Computed values

[r2SCAN+rVV10] Sr16Ge3As2Te7 (P1), (010)-oriented surface (remark: may be polar): surface energy σ = 0.70 J m-2
[r²SCAN] Zn15PdTe15 (Pmn21), (010) surface: surface energy σ = 0.26 J m-2
[r²SCAN] CdPb2S2F2 (P42/nmc), (102)-oriented surface: surface energy σ = 0.38 J m-2
[r2SCAN+rVV10] CdCuAgGeSe4 (I-4), (101)-oriented surface: surface energy σ = 0.56 J m-2
[r²SCAN] Hf3GeN2 (P63/mmc), (10-11) surface: surface energy σ = 1.79 J m-2
[r²SCAN] GaPd6Sb (P4/mmm), (113)-oriented surface: surface energy σ = 1.35 J m-2
[r²SCAN] NiPtAl2 (Fm-3m), (111) surface, no spin: surface energy σ = 1.56 J m-2
[r2SCAN+U] Ni3BaO7 (R-3), (2-1-13)-oriented surface, NSP calculation: surface energy σ = 1.18 J m-2
[r2SCAN+rVV10] Al6ON5Cl (Cc), (510)-oriented surface (remark: perhaps lowered by a distortion): surface energy σ = 1.53 J m-2
[r²SCAN] W3TaHf2 (P63/mmc), (11-21)-oriented surface: surface energy σ = 3.09 J m-2
[r2SCAN+rVV10] ordered AcSb0.5P0.5 (P63/mmc), (10-11)-oriented surface: surface energy σ = 1.00 J m-2
[r²SCAN] SnZr2 (Pnma), (012)-oriented surface: surface energy σ = 1.60 J m-2